DFT results

r²SCAN+rVV10 run on Pca2_1 ZrO2:(Y,Sc) with 3.12% Y and 3.12% Sc on the cation sublattice and 1.56% charge-compensating V_O on the O sublattice, zero pressure, one Zr30YScO63 SQS finished: volume per cation = 34.10 Å³, mean displacement of the anions along the polar axis from the cubic fluorite positions = 0.271 Å
r²SCAN+rVV10 run on wurtzite-structure GaN with 6.25% of its cation sites occupied by B, zero pressure, one Ga45B3N48 SQS finished: volume per cation = 21.80 Å³, c-to-a ratio = 1.630, u_avg (wurtzite internal parameter) = 0.3766
r²SCAN+rVV10 run on Hf0.5Zr0.5O2:Sc (Pca2₁, 6.25% cation-site substitution, 1.56% of O sites vacant for charge balance), no applied stress, Hf15Zr15Sc2O63 quasirandom supercell (one configuration), homogeneous reversal via polar-spacer layer interchange (remark: another path to the same state is lower) finished: transition-state volume per cation = 35.72 Å³, computed electronic band gap (at the transition state) = 4.13 eV
r²SCAN+rVV10 run on layered hexagonal (held flat) Al0.67Sc0.33N with Ga on 8.33% of the cation sites, clamped to the wurtzite phase's (0001) plane at +3% biaxial strain, one quasi-random Al28Sc16Ga4N48 cell finished: volume per cation = 21.51 Å³, c-to-a ratio = 1.305, (σ_xx + σ_yy)/2 with z along the plane normal, tensile positive = -8.6 GPa
r²SCAN+rVV10 run on halite-type Al0.67Sc0.33N with yttrium replacing 16.7% of the host cations, zero pressure, one Al24Sc16Y8N48 SQS finished: volume per cation = 21.05 Å³
r²SCAN+rVV10 run on Sc-doped, O-deficient tetragonal ZrO2 (P42/nmc) with Sc on 6.25% of cation sites and compensating vacancies on 1.56% of O sites, ε_xx = ε_yy = 0% referred to the polar phase's (001) plane, this phase's own lowest-energy orientation, one SQS realization, Zr30Sc2O63 finished: volume per cation = 33.76 Å³, (σ_xx + σ_yy)/2 with z along the plane normal, tensile positive = 1.8 GPa
r²SCAN+rVV10 run on Mg-doped, O-deficient tetragonal HfO2 (P42/nmc) with Mg on 3.12% of cation sites and compensating vacancies on 1.56% of O sites, ε_xx = ε_yy = -1% referred to the polar phase's (001) plane, this phase's own lowest-energy orientation, one SQS realization, Hf31MgO63 (remark: the tetragonal cell is distorted, and is tetragonal only on average) finished: volume per cation = 32.80 Å³, (σ_xx + σ_yy)/2 with z along the plane normal, tensile positive = -3.2 GPa
r²SCAN+rVV10 run on tetragonal P42/nmc ZrO2 containing 12.5 Al atoms per 100 cation sites and 3.12 compensating vacancies per 100 O sites (dopants successively filling adjacent cation sheets normal to the polar phase's [010] direction), variable-cell relaxation to zero stress, Zr28Al4O62 supercell finished: volume per cation = 32.80 Å³
r²SCAN+rVV10 run on HfO2:Y (Pca2₁, 6.25% cation-site substitution, 1.56% of O sites vacant for charge balance), (001) film, in-plane biaxial strain -3%, a single quasi-random Hf30Y2O63 configuration finished: volume per cation = 32.16 Å³, mean displacement of the anions along the polar axis from the cubic fluorite positions = 0.290 Å, (σ_xx + σ_yy)/2 with z along the plane normal, tensile positive = -15.4 GPa
r²SCAN+rVV10 run on Te-doped polar orthorhombic ZrO2 (Pca2₁) with Te on 12.5% of cation sites, zero pressure, single Zr28Te4O64 SQS realization, uniform (no nucleation or domain walls) switching via Pbcm with through-plane O displacement past the cations finished: transition-state volume per cation = 34.20 Å³, computed electronic band gap (at the transition state) = 3.49 eV
r²SCAN+rVV10 run on wurtzite-structure GaN with 8.33% of its cation sites occupied by Lu, (0001) film, +2% biaxial strain, one Ga44Lu4N48 SQS, lowest-barrier unconstrained switching path found, 48 f.u. finished: transition-state volume per cation = 24.29 Å³, c/a ratio at the transition state = 1.581, computed electronic band gap (at the transition state) = 1.94 eV
r²SCAN+rVV10 run on wurtzite Al0.83Sc0.17N with Gd on 2.08% of the cation sites, stress-free, one quasi-random Al39Sc8GdN48 cell, uniform polarization reversal through the layered hexagonal structure (remark: 4f levels left out) finished: transition-state volume per cation = 21.09 Å³, c/a ratio at the transition state = 1.289, computed electronic band gap (at the transition state) = 2.62 eV
r²SCAN+rVV10 run on nonpolar orthorhombic Pbcn HfO2 co-doped with 6.25% Y on the cation sublattice and 3.12% F on the anion sublattice, zero pressure, one Hf30Y2O62F2 SQS finished: volume per cation = 36.73 Å³
r²SCAN+rVV10 run on tetragonal P42/nmc Hf0.5Zr0.5O2 with Si substituting 6.25% of the cations, ε_xx = ε_yy = -1% referred to the polar phase's (001) plane, this phase's own lowest-energy orientation, one SQS realization, Hf15Zr15Si2O64 (remark: the tetragonal cell is distorted, and is tetragonal only on average) finished: volume per cation = 33.01 Å³, (σ_xx + σ_yy)/2 with z along the plane normal, tensile positive = -3.4 GPa
r²SCAN+rVV10 run on zinc blende GaN with Zn on 12.5% of the cation sites and compensating vacancies on 4.17% of the N sites, stress-free, one quasi-random Ga42Zn6N46 cell finished: volume per cation = 23.05 Å³
r²SCAN+rVV10 run on wurtzite-structure GaN with 58.3% of its cation sites occupied by Sc, fully relaxed, one Sc28Ga20N48 SQS, lowest unconstrained polarization switching pathway found for 48 f.u. finished: transition-state volume per cation = 24.91 Å³, c/a ratio at the transition state = 1.317, computed electronic band gap (at the transition state) = 1.80 eV
r²SCAN+rVV10 run on charge-compensated wurtzite Al0.75Sc0.25N with 2.08% of the cation sites and 2.08% of the N sites vacant, zero pressure, one Al35Sc12N47 SQS finished: volume per cation = 22.47 Å³, c-to-a ratio = 1.535, u_avg (wurtzite internal parameter) = 0.4014
r²SCAN+rVV10 run on ZrO2 (polar orthorhombic, No. 29) doped with Lu and Nb on 12.5% and 12.5% of the cation sites respectively, zero pressure, one Zr24Lu4Nb4O64 SQS finished: volume per cation = 33.90 Å³, mean displacement of the anions along the polar axis from the cubic fluorite positions = 0.286 Å
r²SCAN+rVV10 run on wurtzite-structure AlN with 8.33% of its cation sites occupied by In, (0001) film, +1% biaxial strain, one Al44In4N48 SQS, lowest-barrier unconstrained switching path found, 48 f.u. finished: transition-state volume per cation = 22.10 Å³, c/a ratio at the transition state = 1.602, computed electronic band gap (at the transition state) = 3.63 eV
r²SCAN+rVV10 run on Hf0.5Zr0.5O2:Ca (Pca2₁, 3.12% cation-site substitution, 1.56% of O sites vacant for charge balance), ε = 0% (biaxial), (111) film, Zr16Hf15CaO63 SQS supercell, uniform P reversal, spacer and polar layers trading places finished: transition-state volume per cation = 33.69 Å³, computed electronic band gap (at the transition state) = 4.33 eV
r²SCAN+rVV10 run on planar-constrained hexagonal h-AlN with 16.7% of the cations replaced by Mg and 8.33% by V, zero pressure, one Al36Mg8V4N48 SQS finished: volume per cation = 20.05 Å³, c-to-a ratio = 1.244
r²SCAN+rVV10 run on non-polar orthorhombic (Pbcn) HfO2 with Ce on 12.5% of the cation sites, with the dopants clustered on neighbouring sites, variable-cell relaxation to zero stress, Hf28Ce4O64 supercell finished: volume per cation = 36.91 Å³
r²SCAN+rVV10 run on wurtzite-structure Al0.75Sc0.25N with 12.5% of its cation sites occupied by In, zero stress, single Al30Sc12In6N48 SQS, homogeneous polarization switching via the nonpolar h-BN-like phase finished: transition-state volume per cation = 22.48 Å³, c/a ratio at the transition state = 1.278, computed electronic band gap (at the transition state) = 2.37 eV
r²SCAN+rVV10 run on Ba-doped monoclinic ZrO2 (P21/c) with Ba on 3.12% of cation sites and charge-compensating vacancies on 1.56% of O sites, ε_xx = ε_yy = -2% referred to the polar phase's (001) plane, this phase's own lowest-energy orientation, one SQS realization, Zr31BaO63 finished: volume per cation = 34.21 Å³, (σ_xx + σ_yy)/2 with z along the plane normal, tensile positive = -8.9 GPa